Simulation summary

HCl* on NiSi(010) (Ni/Si termination, cell with b < a < c) was studied in optB88-vdW//rev-vdW-DF2 (remark: the same calculation in rev-vdW-DF2 missed its lab check on binding energies), where its Gibbs adsorption energy within the harmonic approximation at 200 °C and 10 Pa equals 0.69 eV, its Gibbs adsorption energy within the harmonic approximation at 300 °C and 10 Pa equals 0.88 eV and its Gibbs adsorption energy within the harmonic approximation at 400 °C and 10 Pa equals 1.07 eV.
a polar Pca2_1 Hf₀.₅Zr₀.₅O₂(001) slab between the (110) faces of two molybdenum electrodes shorted together (8 cation planes thick, ordered alloy, bcc Mo strained to fit the film, abrupt single-domain model, polarization counted from cubic fluorite, with 1/2 O added and 1/2 H added for each outermost cation at its top interface, polarized away from the top interface) was studied in PBEsol on r²SCAN+rVV10 geometries (remark: the same calculation in HSE06 missed its lab check), where its Schottky barrier for electrons Φ_Bn (P away from the contact) equals 1.53 eV, its electron injection barrier at the electrode to which the polarization points equals 1.18 eV, its hole injection barrier at the electrode from which the polarization points away equals 2.49 eV and its hole barrier height for polarization directed toward the interface equals 2.84 eV.